{"formula": "Hg₃MgS₄", "sg": "P4̄3m", "xc": "PET-OMAD-S (machine-learned potential)", "G_VRH [GPa]": 15.63, "Young's modulus E in the Hill approximation [GPa]": 43.01, "elastic constant C11 [GPa]": 68.80, "elastic constant C12 [GPa]": 52.29, "elastic constant C44 [GPa]": 23.92, "νH": 0.376}
{"formula": "Ca₄Mg₄Sn₃Ge", "sg": "I4mm", "xc": "DFT-PBEsol", "G_VRH [GPa]": 28.82, "Young's modulus E in the Hill approximation [GPa]": 70.78, "Γ-point frequency of the computational cell's topmost phonon branch [1/cm]": 276.2, "formation energy referenced to the P4/nmm phases of CaMgSn and CaMgGe [meV per atom]": 8.966, "νH": 0.228, "longitudinal wave velocity of the polycrystalline aggregate [km/s]": 4.726}